Computed values

| Crystal | Case | Method | Remark | Shortest S-Mo distance [Å] | Bader charge of the S solute [e] | Voronoi volume of the S solute [Å³] |
|---|---|---|---|---|---|---|
| interstitial S at the asymmetric 52.2° grain boundary (3 -4 0)/(2 -11 10) (Σ75) in bcc Mo | site ranked 85 of 93 from the most stable by a learned potential, 0.67 solute atoms per nm² | r2SCAN meta-GGA | the solute changed the boundary's structure | 2.47 | -1.07 | 15.3 |